Calculated properties

At the HSE06 + spin-orbit coupling level, holes in SrS3 (P-421m) shows a highest power factor normalised by the relaxation time at room temperature of 25 ×10¹⁰ W/(m K² s), a highest power factor normalised by the relaxation time at 600 K of 55 ×10¹⁰ W/(m K² s) and a highest power factor normalised by the relaxation time at 900 K of 68 ×10¹⁰ W/(m K² s).